ωB97X-D3(BJ) gives the reaction of InF3 with PH3 to form In(PH2)F2 and HF in the gas phase a In-P distance (new bond in the first product) of 2.43 Å, a In-P Mayer bond order (new bond in the first product) of 1.10, a Hirshfeld charge on the In in the first product of 0.73 e, a H-F distance (new bond in the second product) of 0.93 Å and a H-F Mayer bond order (new bond in the second product) of 0.97.